DFT results

According to harmonic transition-state theory on rev-vdW-DF2, AlF2I* → AlF2* + I* on the Al-terminated Ni2Al3(10-11) surface (remark: this method missed its lab check on barriers) has a log10 of the forward rate constant in s⁻¹ (200 °C) of 10.1, a log10 of the forward rate constant in s⁻¹ (300 °C) of 10.6, a log10 of the forward rate constant in s⁻¹ (400 °C) of 10.9, a log10 of the backward rate constant in s⁻¹ (300 °C, per site at unit coverages) of 10.3 and a log10 of the reaction probability per collision from the gas (300 °C) of 0.0.

According to r2SCAN, silicon incorporated on the arsenic sublattice next to silicon incorporated on the arsenic sublattice (Si_{As}–Si_{As}) in zinc-blende gallium(III) arsenide (in its lowest form at each charge) (remark: the pair may not be bound) has a lowest principal value of the elastic dipole (positive if it expands the crystal) (charge -2, Fermi level at the valence band top) of -0.6 eV, a middle principal value of the elastic dipole (positive if it expands the crystal) (charge -2, Fermi level at the valence band top) of -0.5 eV and a highest principal value of the elastic dipole (positive if it expands the crystal) (charge -2, Fermi level at the valence band top) of -0.5 eV.

According to RPBE, Si diffusion along the coincidence interface of Ru(0001) with Ti-terminated TiN(111) (matched at 16:13 surface cells, rotated by 13.9°, TiN strained by 0.3% and 0.3%) (remark: the same calculation in r2SCAN missed its lab check; an idealized interface) has an activation energy including any defect formation (along [2-1-10]) of 3.31 eV, an activation energy including any defect formation (along [01-10]) of 3.31 eV, an activation energy in the easiest direction minus the bulk's of -0.71 eV and an activation energy in the easiest direction minus the bulk's, plus the segregation energy of -1.30 eV.

At the r2SCAN+rVV10 level, the reaction Mg-O + HF → Mg-F + H-O of one molecule with one Mg-O bond in non-crystalline MgAl2O4 (at one 2.09 Å bond picked as typical, with the attacked Mg bonded to 4 O, and the leaving O to 2 Al and 2 Mg at angles of 84°, 102° and 129° to the bond) (remark: a learned potential made the glass; other bonds change too; the molecule falls apart with no barrier) shows a zero-point correction to the reaction energy (from the free gas and the empty glass) of 0.13 eV.

At the rev-vdW-DF2 level, Rh(cyclo[CCHCHCHCH]) adsorbed on Al/Rh-terminated RhAl(110) precovered with 2.0 Al(CH3) per nm² (1.01 nm² cell) (remark: an adsorbed state may be short-lived) shows a net Bader charge on the adsorbate of -1.88 e, a work function change on adsorption of -0.19 eV and a highest harmonic wavenumber of the adsorbate of 3152 cm-1.

At the r2SCAN+rVV10//rev-vdW-DF2 level, the reaction 5 MoI4(g) + 16 SiH2I2(g) → Mo5Si3(s) + 13 SiI4(g) + 16 H2(g) (remark: this method missed its lab check, putting depositions too far uphill) shows an electronic reaction energy of -10.43 eV, a reaction free energy with each gas at 1 bar (200 °C) of -12.54 eV, a reaction free energy with each gas at 1 bar (300 °C) of -12.89 eV and a reaction free energy with each gas at 1 bar (400 °C) of -13.27 eV.

At the RPBE ΔSCF on r2SCAN+rVV10 geometries level, a C atom (bonded to 3 H and C; one of 2 alike) of intact adsorbed iPrOH on O-covered Mo(110) (0.50 ML, threefold sites, 2×1) (coverage 0.89 per nm²) (remark: not checked against measurements; the hole is probably overscreened in this small cell) shows a core-level C 1s binding-energy shift (relative to C bonded to 3 H and C in gaseous iPrOH, a mean over 2 such atoms, after adding the adsorbate-free surface's work function) of -0.23 eV.

At the ωB97M-V/SMD//B3LYP-D4 level, the first intermediate in the aqueous cleavage of the Ti-O bond of Ti(OH)3-OSi(OH)3 (a cluster model of a silicate of Ti) by F⁻ (3 further explicit waters, etchant at 1 mol/L, a path on which the metal first binds the new group; at this point: with the bond whole and a new group other than water on the metal) shows a Ti-O Wiberg bond order (bond to the leaving group) of 0.87 and a Ti-F Wiberg bond order (new bond) of 0.60.

According to DD-r2SCAN, antisite carbon on the silicon sublattice next to antisite carbon on the silicon sublattice (C_{Si}–C_{Si}) in 4H-carborundum (P6_3mc) (in its lowest form at each charge) (remark: the pair may not be bound; not checked against measurements) has a transition level above valence band (+1/0) of 0.45 eV, a pressure coefficient of the transition level's height above the valence band (+1/0) of -25 meV/GPa and a pressure coefficient of the transition level's depth below the conduction band (+1/0) of 28 meV/GPa.

At the PBEsol (partly with r2SCAN force constants) + T-matrix and Boltzmann transport level, interstitial iron (Fe_{i}) in β-trisilicon tetranitride (neutral, 2 unpaired electrons, 1e20 defects/cm³) (remark: the same calculation in r2SCAN missed its lab check; leaves out scattering by the defect's spin or reorientation; may not be converged in the phonon mesh; this method makes the pure crystal's conductivity far too high; rough, as an atom is too loosely held to be harmonic) shows a lattice thermal conductivity at 300 K (perpendicular to c) of 65.0 W/(m K) and a lattice thermal conductivity at 300 K (along c) of 158 W/(m K).

According to PBEsol on HSE06 geometries, tungsten incorporated on the hafnium sublattice next to a vacant oxygen site (W_{Hf}–Va_{O}) in ordered Hf0.5Zr0.5O2 (Pc) (polar orthorhombic phase, Hf and Zr in alternate (001) planes, charge -1, spin 1/2, on the O site with 1 Hf and 2 Zr at a mean 2.11 Å, about C1 symmetry, nucleus: Hf with 7 O at 2.04 to 2.25 Å, 3.43 Å from the atom with the most spin) (remark: this charge is never the stable one; the ground state is unsure) has a net spin on the atom (in its Voronoi cell) of 0.004 electrons.

At the HISS level, a regular Si-Si bond with added H and F near the interface of SiO2 on Si(001) (model 3) (1.6 Å into the Si from interface 1) (remark: one site in one model; its depth differs with its charge; not checked against measurements) shows a passivation reaction energy (negative if exothermic) exchanging atoms with H2 molecules and F2 molecules (Fermi level at mid-gap of Si) of -3.98 eV and a passivation reaction energy (negative if exothermic) from HF (Fermi level at mid-gap of Si) of -0.94 eV.

According to HSE06, substitutional platinum next to substitutional tellurium (Pt_{Si}–Te_{Si}) in diamond cubic elemental silicon (net spin 1 μB at charge +1 and 0 μB at charge 0) (remark: the spin is unsure) has a mass-weighted displacement ΔQ between the charge states (+1/0) of 3.02 amu^½ Å and a largest displacement of an atom between the charge states (+1/0) of 0.15 Å.

At the one-shot HSE06 on r2SCAN+rVV10 orbitals and geometries level, free-standing GeO2(001) (α-PbO2-type parent phase, Pbcn, No. 60, thickness of 6 cation layers) (indexed on a 4.3 × 5.3 × 4.8 Å cell, 2×1 cell, with 5 H2O taken up on each face per 46 Å² cell) (remark: this method missed its lab check; some molecules are loosely bound and turn easily; sensitive to the arrangement of H; the k-mesh can miss a band edge) shows an ionisation energy (from the bulk band edge, mean of both faces) of 8.17 eV.

According to DD-RSH-CAM, Ta on Al's site in InAl3As4 (P-43m) (an ordered alloy) has an emission width at 300 K (electron capture at charge +1) of 0.20 eV.

At the RPBE on r2SCAN geometries level, Na on Zr's site in amorphous Ru50Zr50 (mean over sites) (remark: not checked against measurements; a learned potential made the glass; only 1 site gave a value; sites were chosen for an easy hop of the host's atom) shows a binding energy to a neighbouring Zr vacancy (positive if they attract) of 0.32 eV.

At the PBEsol on r2SCAN+rVV10 geometries level, (111)-oriented polar orthorhombic HfO2 (space group Pca2_1) between short-circuited (0001)-oriented ruthenium electrodes (6 cation planes thick, hcp Ru strained to fit the film, abrupt single-domain model, polarization counted from cubic fluorite, with 1/2 N added for each outermost cation at its top interface, polarized away from the top interface) (remark: not checked against measurements) shows an out-of-plane electric field in the film (negative if it opposes the polarization) of -1.0 MV/cm.

According to HSE06 ΔSCF on r2SCAN+rVV10 geometries, a C atom (bonded to H, 2 C and Ru; one of 7 alike) of intact adsorbed Ru(EtCp)2 on monoclinic HfO2(001) after fluorination, with 7.6 F atoms/nm² in bridge sites (coverage 0.95 per nm²) (remark: not checked against measurements; one of several forms of this termination; the surface is metastable, as it has a lower form) has a core-level C 1s binding-energy shift (relative to C bonded to H, 2 C and Ru in gaseous Ru(EtCp)2, a mean over 7 such atoms) of 0.13 eV.

At the HSE06 on r2SCAN geometries level, Li_i at the P-terminated core of the 30° Shockley partial in gallium(III) phosphide (GaP) (F-43m) (Burgers vector 1/6⟨112⟩, line along ⟨110⟩, glide plane (111), core structure: glide set, with its core atoms paired along the line, one defect per 15.4 Å of line) (remark: not checked against measurements; includes the potential of a charged line, which depends on the cell) shows a transition level above the bulk valence band (+1/-1, at the core) of 0.75 eV.

According to r2SCAN, an In atom (with a share of the trapped electrons; neighbours O at 2.16, 2.18, 2.19 and 2.38 Å; nearest metal In at 2.86 Å; 2.07 Å from the defect) at an O vacancy with one H 3.1 Å away (charge -1; as H on metal; the missing O was bonded to 1 In, 1 Ga and 2 Zn; the metals nearest to the vacant site are In at 1.7 Å, In at 2.1 Å, Zn at 2.2 Å, Ga at 2.7 Å and Zn at 3.2 Å) in amorphous indium gallium zinc oxide with an atomic ratio of In:Ga:Zn = 1:1:2 (remark: a learned potential made the glass; metals trap two of the electrons, and in HSE06 such forms are almost never as stable as charge +1; includes a lasting rearrangement of the glass) has a gain of s electrons in the atom's sphere (relative to the same atom without the defect) of 0.10.

At the ωB97M-V without VV10//ωB97X-D3(BJ) level, gaseous P(SMe)3 (name: tris(methanethiolato)phosphine) shows a dipole moment of 0.71 D.

According to r2SCAN on r2SCAN+rVV10 geometries, one H2O molecule in amorphous GeSe2 (at one cell's lowest site, centred 3.08 Å from the nearest atom of the undisturbed glass, closest contact H to Se 2.54 Å) (remark: not checked against measurements; a learned potential made the glass) has a solution energy (from the free gas, negative if bound) of -0.38 eV.

According to RPBE//r2SCAN+rVV10, clean bixbyite Y2O3(111) with 3.1 O/nm² exchanged for S (1.94 nm² cell) has a shift of the vacuum level from the unmodified surface (against the potential deep in the slab) of 1.78 eV.

According to RPBE//rev-vdW-DF2, the dissociation of adsorbed SiH2F2 into adsorbed SiH2F and F on Ir(100) (remark: it probably has a faster way to split; only an estimate, as no saddle converged; a reactant or product has no intact minimum) has an energy of the transition state relative to the gas-phase reactant of 0.30 eV.

According to HISS, interstitial Si near the interface of HfO2/SiO2 on Si(001) (0.4 Å into the amorphous SiO2 from interface 2, the first interface of SiO2 with HfO2, bonded to 3 O + 1 Si at charge +2, bonded to 3 O + 1 Si at charge 0, Fermi level at the VBM of Si, against Si) (remark: one site in one model; not converged with the cell's size; not checked against measurements) has a formation energy (charge 0) of 2.79 eV.

According to r2SCAN on HSE06 geometries, calcium incorporated on the aluminum sublattice next to zinc incorporated on the aluminum sublattice (Ca_{Al}–Zn_{Al}) in alpha-aluminium oxide (R-3c) (charge -1, spin 1/2, about C1 symmetry, nucleus: Al with 6 O at 1.82 to 1.97 Å, 1.97 Å from the atom with the most spin) (remark: the isotropic part lacks core polarization) has an isotropic ²⁷Al hyperfine coupling a of -13.9 MHz and an axial ²⁷Al hyperfine coupling b (A∥ = a + 2b) of 0.58 MHz.

At the harmonic transition-state theory on r2SCAN+rVV10//rev-vdW-DF2 level, the reaction WHCp2* → WH(Cp)* + (Cp)* on W(110) (remark: the same calculation in rev-vdW-DF2 missed its lab check on barriers; an adsorbate's ring lies on the surface, and has nearly left its metal) shows a log10 of the forward rate constant in s⁻¹ (200 °C) of 9.9, a log10 of the forward rate constant in s⁻¹ (300 °C) of 10.4 and a log10 of the forward rate constant in s⁻¹ (400 °C) of 10.7.

According to TASK on r2SCAN geometries, SrTiO3 in the cubic Pm-3m structure with 1.23% of the O atoms replaced by F (6.2×10²⁰ cm⁻³) (periodic array of neutral dopants, at the undoped r2SCAN lattice, no spin-orbit coupling) (remark: not checked against measurements; forms that distort the whole host were lower) has a band velocity relative to the undoped band's (corrected for the array's band folding, at the Fermi surface) of 0.98, a spectral weight kept by the unfolded band (at the Fermi surface) of 99 %, a share of the band on F (at the Fermi surface) of 0.0 % and a share of the band on the replaced atom before doping (at the Fermi surface) of 0.0 %.

According to PBEsol on HSE06 geometries, chlorine incorporated on the oxygen sublattice next to fluorine incorporated on the oxygen sublattice (Cl_{O}–F_{O}) in monoclinic zirconium oxide (charge +1, spin 1/2, on the O site with 3 Zr at a mean 2.09 Å and the O site with 3 Zr at a mean 2.09 Å, about C1 symmetry, nucleus: Zr with 7 O at 2.05 to 2.28 Å, 3.18 Å from the atom with the most spin) (remark: not checked against measurements) has a quadrupole coupling eQVzz/h of ⁹¹Zr of -10.5 MHz.

According to ωB97M-V//ωB97X-D3(BJ), the gas-phase dissociation NbCl5(PMe3) → NbCl5 + PMe3 (remark: not checked against measurements) has a bond dissociation energy at 0 K of 1.32 eV.

At the DD-PBE0 on HSE06 geometries level, germanium incorporated on the silicon sublattice next to zirconium incorporated on the silicon sublattice (Ge_{Si}–Zr_{Si}) in quartz (silicon dioxide) (P3_221) (charge -1, spin 1/2, about C1 symmetry, nucleus: O with 2 Si at 1.61 to 1.62 Å, 3.2 Å from the atom with the most spin) (remark: a lower, rearranged state exists) shows an isotropic ¹⁷O hyperfine coupling a of -9.12 MHz, an axial ¹⁷O hyperfine coupling b (A∥ = a + 2b) of -1.14 MHz, a quadrupole coupling eQVzz/h of ¹⁷O of -5.83 MHz and a net spin on the atom (in its Voronoi cell) of 0.017 electrons.

According to transition-state theory on HSE06-D3(BJ)//r2SCAN+rVV10, the reaction N-Ga(NMe2)2* + NH3 → N-Ga(NH2)(NMe2)* + HNMe2 (co-reactant's ligand exchange; following N-H* + Ga(NMe2)3 → N-Ga(NMe2)2* + HNMe2; the grafted Ga is bonded to one NH and one NH2 of the surface) on GaN(10-10) with NH2 and H coadsorbed on all surface Ga and N sites, respectively (one per site) (0.99 nm² cell) (remark: r2SCAN+rVV10 missed its lab check on barriers; a higher saddle may lie on the way; the products lie above the transition state) has a log10 of the rate of crossing the barrier in s⁻¹ (from the gas at 1 Torr, per free site, 100 °C) of 0.3, a log10 of the rate of crossing the barrier in s⁻¹ (from the gas at 1 Torr, per free site, 200 °C) of 0.7, a log10 of the rate of crossing the barrier in s⁻¹ (from the gas at 1 Torr, per free site, 300 °C) of 1.0, a log10 of the rate of crossing the barrier in s⁻¹ (from the gas at 1 Torr, per free site, 400 °C) of 1.2, a log10 of the rate constant of crossing the barrier in s⁻¹ (from the adsorbed state, 100 °C) of 2.7 and a log10 of the rate constant of crossing the barrier in s⁻¹ (from the adsorbed state, 200 °C) of 4.7.